DFT results

When the (100) surface of YFe4Si2 in P42/mnm (7.0 Å film) is calculated with DFT-PBEsol, the vacuum work function is 4.72 eV. When the (11-20) surface of BaMg2Zn2Ge2 in R-3m (8.9 Å film) is calculated with hybrid DFT (HSE06) (remark: doubtful: this k-mesh is coarse for a metal), the vacuum work function is 3.35 eV. When a Ni5Si(010) slab in Cmmm, #65 (film thickness 20.4 Å) is calculated with DFT (r2SCAN) (remark: doubtful), the vacuum work function is 4.86 eV. We ran r2SCAN+SOC on the (100) surface of Rh3In in I4/mmm (7.9 Å film) and found that its vacuum work function is 4.79 eV. We ran DFT-PBEsol on a film, in (001) orientation, of HfTaSi (approximately 7 Å thick, indexed in the ordered unit cell, with Zr on the outermost Hf sites) and found that its vacuum work function is 3.20 eV. When a ruthenium monoboride(10-10) slab in P63/mmc, #194 (film thickness 12.3 Å) is calculated with vdW-DF-C09, the vacuum work function is 5.18 eV. When a HfCrAl4(001) slab in Pmma, #51 (film thickness 13.1 Å) is calculated with HSE12, the vacuum work function is 4.18 eV. We ran DFT-PBEsol on a Zr5Ti4Ir4(110) slab in I4/m, #87 (film thickness 7.5 Å) and found that its vacuum work function is 3.65 eV.